DFT results

Formula, Case, Method, Remark, "log10 of the net rate per site in s⁻¹ at 150 °C, ignoring competing reactions", "log10 of the net rate per site in s⁻¹ at 250 °C, ignoring competing reactions", "log10 of the net rate per site in s⁻¹ at 350 °C, ignoring competing reactions"
OH-terminated amorphous HfO2 (6.7 OH nm⁻²), "reaction O-H* + Hf(MeCp)2Me2 → O-Hf(MeCp)2Me* + CH4 (Hf(MeCp)2Me2 = dimethylbis(methylcyclopentadienyl)hafnium) at a full inhibitor layer of acetylacetone (enol) (bound by Hacac + OH* → C5H7O2* + H2O; 3.3 per nm²), less one molecule per cell,, 1.19 nm² cell, gas at 10 Pa", transition-state theory on optB88-vdW//r2SCAN+rVV10, "not checked against measurements; a surface atom is drawn up, over an unknown barrier; an unconfirmed saddle; one patch of a glass that a learned potential made; with estimated vibrations", -12.0, -10.4, -9.2